Computed values

formula & space group & case & lab value & theory & result \\
\hline
iron platinum & Imm2 & - & FePt (tetraferroplatinum, tetragonal, P4/mmm): density = 15.16 g/cm³ & GGA-PBEsol & density 15.51 g/cm³; mean distance to the nearest neighbour 2.623 Å; lattice constant a 3.773 Å; lattice constant b 3.778 Å; lattice constant c 15.07 Å; mean distance from the Fe site to its 12 nearest neighbours 2.657 Å \\
MgCd2ZnO4 & Cm & at 20 GPa & - & GGA-PBEsol & density 7.724 g/cm³; mean distance to the nearest neighbour 2.109 Å; shortest distance from Zn to its first shell of neighbours 2.069 Å; longest distance from Zn to its first shell of neighbours 2.083 Å; change in volume -27.22 % \\
C14 Laves phase YbMg$_{2}$ & - & - & - & GGA-PBEsol & density 4.505 g/cm³; mean distance to the nearest neighbour 3.212 Å; mean distance from the Yb site to its 16 nearest neighbours 3.636 Å \\
InBNP & P3m1 & - & - & r²SCAN & density 5.100 g/cm³; mean distance to the nearest neighbour 1.821 Å; lattice constant a 3.359 Å; lattice constant c 5.686 Å; mean distance from the P site to its 3 nearest neighbours 2.069 Å \\
InGa$_{4}$N$_{3}$As$_{2}$ & R3m & - & - & GGA-PBEsol & density 5.944 g/cm³; mean distance to the nearest neighbour 2.062 Å; lattice constant a 3.558 Å; lattice constant c 44.76 Å; mean distance from the N site to its 4 nearest neighbours 2.087 Å \\
BiSbS3 & C2/m & - & - & PBE+D3(BJ) & density 5.822 g/cm³; mean distance to the nearest neighbour 2.573 Å; lattice constant a 14.22 Å; lattice constant b 3.854 Å; lattice constant c 8.917 Å; β of the conventional cell 94.83 ° \\
silver & - & - & density = 10.5 g/cm³ (cubic close-packed), a = 4.09 Å (fcc, in calcined multiphase oxide composite powder, XRD Rietveld refinement) & GGA-PBEsol & density 10.77 g/cm³; lattice constant a 4.053 Å \\
WZrS4 & C2 & - & - & GGA-PBE & density 3.748 g/cm³; mean distance to the nearest neighbour 2.312 Å; lattice constant a 11.94 Å; lattice constant b 11.77 Å; lattice constant c 11.74 Å; β of the conventional cell 120.0 ° \\
cubic strontium titanate & Pm-3m & +2% biaxial strain in the (110) plane & unstrained SrTiO3 (Pm-3m): density = 5.13 g/cm³ (synthetic) & GGA-PBE & density 4.841 g/cm³; mean distance to the nearest neighbour 2.140 Å; shortest distance from Sr to its first shell of neighbours 2.754 Å; longest distance from Sr to its first shell of neighbours 2.843 Å; strain normal to the (110) plane -1.191 % \\
cubic calcium hafnate & - & - & - & r²SCAN & density 6.572 g/cm³; lattice constant a 4.069 Å \\
MnGa6 & Cmcm & - & - & GGA-PBEsol & density 7.260 g/cm³; mean distance to the nearest neighbour 2.504 Å; lattice constant a 7.504 Å; lattice constant b 6.467 Å; lattice constant c 8.923 Å; mean distance from the Ga site to its 11 nearest neighbours 2.791 Å \\
P$_{2}$Pb$_{2}$O$_{7}$ & Fd-3m & - & P2Pb2O7 (P-1): density = 6.52 g/cm³ & r²SCAN & density 7.899 g/cm³; mean distance to the nearest neighbour 1.939 Å; lattice constant a 9.965 Å; mean distance from the P site to its 6 nearest neighbours 1.857 Å \\
hcp platinum & P6$_{3}$/mmc & - & Pt (Fm-3m): density = 21.45 g/cm³ (pure) & GGA-PBEsol & density 21.43 g/cm³; mean distance to the nearest neighbour 2.728 Å; lattice constant a 2.728 Å; lattice constant c 4.692 Å; shortest distance from Pt to another atom 2.728 Å \\
RuCrCN & P-6m2 & - & - & GGA-PBEsol & density 8.439 g/cm³; mean distance to the nearest neighbour 2.032 Å; lattice constant a 2.767 Å; lattice constant c 10.63 Å; mean distance from the Cr site to its 6 nearest neighbours 2.007 Å \\
La$_{2}$PbZrO$_{6}$ & R-3 & - & - & GGA-PBE & density 6.640 g/cm³; mean distance to the nearest neighbour 2.217 Å; lattice constant a 6.224 Å; lattice constant c 15.03 Å; mean distance from the Zr site to its 6 nearest neighbours 2.125 Å \\
PbZnTe2 & P3m1 & - & - & GGA-PBE & density 5.832 g/cm³; mean distance to the nearest neighbour 2.827 Å; lattice constant a 4.450 Å; lattice constant c 26.29 Å; mean distance from the Pb site to its 4 nearest neighbours 3.181 Å \\
ordered HfSn$_{0.5}$Ge$_{0.5}$O$_{4}$ & C2/m & - & - & GGA-PBEsol & density 8.900 g/cm³; mean distance to the nearest neighbour 2.026 Å; lattice constant a 12.46 Å; lattice constant b 3.435 Å; lattice constant c 5.959 Å; β of the conventional cell 98.27 ° \\
ordered Si$_{0.5}$Ge$_{0.5}$ & P6$_{3}$/mmc & - & - & GGA-PBE & density 4.556 g/cm³; mean distance to the nearest neighbour 2.641 Å; lattice constant a 3.826 Å; lattice constant c 5.791 Å; shortest distance from Si to another atom 2.641 Å \\
spinel magnesium gallate & - & - & density = 5.298 g/cm³ (spinel, X-ray density), a = 8.28 Å (spinel, polycrystal) & GGA-PBE & density 5.010 g/cm³; mean distance to the nearest neighbour 2.000 Å; lattice constant a 8.452 Å; mean distance from the Mg site to its 4 nearest neighbours 1.991 Å \\
ordered Ba$_{0.5}$Ca$_{0.5}$HfO$_{3}$ & Imm2 & - & - & GGA-PBEsol & density 7.737 g/cm³; mean distance to the nearest neighbour 2.155 Å; lattice constant a 5.804 Å; lattice constant b 8.091 Å; lattice constant c 5.762 Å; mean distance from the Hf site to its 6 nearest neighbours 2.077 Å \\
Sc$_{3}$BN$_{4}$ & Amm2 & - & - & GGA-PBE & density 3.712 g/cm³; mean distance to the nearest neighbour 1.874 Å; lattice constant a 4.537 Å; lattice constant b 6.268 Å; lattice constant c 6.346 Å; mean distance from the B site to its 4 nearest neighbours 1.921 Å \\
calcium sulfate & F-43m & - & CaSO4 (anhydrite, Cmcm): density = 2.963 g/cm³ (single crystal, 298 K) & GGA-PBE & density 1.456 g/cm³; mean distance to the nearest neighbour 1.608 Å; lattice constant a 8.533 Å; mean distance from the Ca site to its 4 nearest neighbours 2.206 Å \\
ordered CdS$_{0.5}$Se$_{0.5}$ & Cm & Cm order with 50% unlike pairs & - & GGA-PBE & density 4.994 g/cm³; mean distance to the nearest neighbour 2.600 Å; lattice constant a 15.85 Å; lattice constant b 4.293 Å; lattice constant c 10.21 Å; β of the conventional cell 105.3 ° \\
Mg$_{3}$Sn$_{2}$O$_{5}$ & I4/mmm & - & - & GGA-PBEsol & density 4.670 g/cm³; mean distance to the nearest neighbour 2.102 Å; lattice constant a 3.040 Å; lattice constant c 30.04 Å; mean distance from the Sn site to its 6 nearest neighbours 2.471 Å \\
AlB$_{2}$As$_{3}$ & Amm2 & - & - & rVV10 & density 3.517 g/cm³; mean distance to the nearest neighbour 2.029 Å; lattice constant a 7.513 Å; lattice constant b 3.574 Å; lattice constant c 19.23 Å; mean distance from the As site to its first shell of neighbours 2.002 Å \\
boron phosphate & P2$_{1}$ & at 15 GPa & BPO4 (high-cristobalite type, I-4) at ambient pressure: density = 2.76 g/cm³ (flotation) & GGA-PBEsol & density 3.232 g/cm³; mean distance to the nearest neighbour 1.452 Å; shortest distance from B to another atom 1.431 Å \\
TaW & Cmmm & - & - & GGA-PBE & density 17.79 g/cm³; mean distance to the nearest neighbour 2.789 Å; lattice constant a 3.240 Å; lattice constant b 4.628 Å; lattice constant c 4.541 Å; mean distance from the Ta site to its 8 nearest neighbours 2.807 Å \\
Nb$_{4}$Zn$_{3}$Al$_{6}$Si$_{3}$ & Pmm2 & - & - & GGA-PBEsol & density 5.633 g/cm³; mean distance to the nearest neighbour 2.622 Å; lattice constant a 3.703 Å; lattice constant b 7.460 Å; lattice constant c 8.686 Å; mean distance from the Al site to its 12 nearest neighbours 2.788 Å \\
ordered Sn$_{0.25}$Ge$_{0.75}$ & I-42d & - & - & GGA-PBE & density 5.220 g/cm³; mean distance to the nearest neighbour 2.551 Å; lattice constant a 5.993 Å; lattice constant c 11.93 Å \\
Hg8SSe4Te3 & P3m1 & - & - & GGA-PBE & density 7.438 g/cm³; mean distance to the nearest neighbour 2.734 Å; lattice constant a 4.513 Å; lattice constant c 29.57 Å; mean distance from the Hg site to its 4 nearest neighbours 2.769 Å \\
GaSb$_{3}$Se$_{4}$Te$_{2}$ & R3m & - & - & PBE+D3(BJ) & density 6.314 g/cm³; mean distance to the nearest neighbour 2.839 Å; lattice constant a 4.024 Å; lattice constant c 56.60 Å; mean distance from the Ga site to its 6 nearest neighbours 2.721 Å \\
TlGaSeTe & Fmmm & - & - & GGA-PBEsol & density 7.255 g/cm³; mean distance to the nearest neighbour 2.715 Å; lattice constant a 6.598 Å; lattice constant b 11.38 Å; lattice constant c 11.72 Å; mean distance from the Tl site to its 10 nearest neighbours 3.426 Å \\